Crystal & Symmetry & Case & Theory & Remark & Result \\
\hline
one Ta atom on free-standing monolayer h-BN with a single N vacancy & - & - & rev-vdW-DF2 on r2SCAN+rVV10 geometries & the same calculation in r2SCAN+rVV10 missed its lab check; a lower state that displaces an atom of the sheet isn't counted & depth of the deepest binding site below the free-atom energy (positive if bound) 5.07 eV; energy of the lowest-energy site referenced to the adatom on the pristine sheet -4.40 eV \\
one iron adatom on free-standing graphene bearing a Stone-Wales defect & - & - & RPBE on r2SCAN+rVV10 geometries & the same calculation in r2SCAN+rVV10 missed its lab check & depth of the deepest binding site below the free-atom energy (positive if bound) 0.69 eV; relative energy of the permeation transition state (reference: isolated atom) 1.90 eV; energy of the lowest-energy site referenced to the adatom on the pristine sheet -0.71 eV; transition-state energy for passing through the sheet, relative to an adatom on the pristine sheet 1.87 eV \\
single In atom on freestanding 1T-HfSe$_2$ monolayer with one Se vacancy in the top Se layer & - & - & RPBE on r2SCAN+rVV10 geometries & the same calculation in r2SCAN+rVV10 missed its lab check & depth of the deepest binding site below the free-atom energy (positive if bound) 1.60 eV; relative energy of the permeation transition state (reference: isolated atom) 1.38 eV; energy of the lowest-energy site referenced to the adatom on the pristine sheet 0.10 eV; transition-state energy for passing through the sheet, relative to an adatom on the pristine sheet 3.08 eV \\
isolated W atom on free-standing monolayer 1H-MoS$_2$ containing a tilt grain boundary of misorientation angle 21.8° made of 5- and 7-membered rings with Mo-Mo homoelemental bonds & - & - & r2SCAN+rVV10 & this method missed its lab check & depth of the deepest binding site below the free-atom energy (positive if bound) 6.57 eV; relative energy of the permeation transition state (reference: isolated atom) -5.91 eV; energy at the most stable site relative to bulk W 1.79 eV; energy at the through-sheet saddle point with respect to bulk tungsten 2.45 eV; energy of the lowest-energy site referenced to the adatom on the pristine sheet -4.65 eV; transition-state energy for passing through the sheet, relative to an adatom on the pristine sheet -3.98 eV \\
Al & Fm-3m & Ti-F pair (Ti on Al's site and F off-centre on a vacant Al site), 108-site supercell, 4.97 Å apart, on lattice sites 3.99 Å apart, sharing no host neighbours, F beside 3 Al & PBEsol on rescaled r2SCAN geometries & the same calculation in r2SCAN missed its lab check on indium's pairs in Cu and Ag; takes r2SCAN's k-mesh correction, which is too large for this functional; may include binding to the vacancy beside F; the interaction reaches far, so further shells and periodic images may matter; may not be converged with the k-mesh & binding energy of the complex (positive if association is favoured) 0.109 eV \\
one Cr atom on freestanding single-layer h-BN with an isolated B monovacancy & - & - & r2SCAN+rVV10 & this method missed its lab check & depth of the deepest binding site below the free-atom energy (positive if bound) 9.15 eV; relative energy of the permeation transition state (reference: isolated atom) -7.50 eV; energy at the most stable site relative to bulk Cr -5.40 eV; energy at the through-sheet saddle point with respect to bulk chromium -3.75 eV; energy of the lowest-energy site referenced to the adatom on the pristine sheet -8.89 eV; transition-state energy for passing through the sheet, relative to an adatom on the pristine sheet -7.24 eV \\
one Sr atom on defect-free freestanding single-layer 1T-PtSe$_2$ & - & - & HSE06+rVV10 on r2SCAN+rVV10 geometries & the same calculation in r2SCAN+rVV10 missed its lab check & depth of the deepest binding site below the free-atom energy (positive if bound) 2.67 eV \\
single Pb atom on free-standing graphene with a six-atom hole (one ring) & - & - & r2SCAN+rVV10 & this method missed its lab check & depth of the deepest binding site below the free-atom energy (positive if bound) 5.38 eV; relative energy of the permeation transition state (reference: isolated atom) -5.37 eV; energy at the most stable site relative to bulk Pb -2.28 eV; energy at the through-sheet saddle point with respect to bulk lead -2.27 eV; energy of the lowest-energy site referenced to the adatom on the pristine sheet -4.91 eV; transition-state energy for passing through the sheet, relative to an adatom on the pristine sheet -4.90 eV \\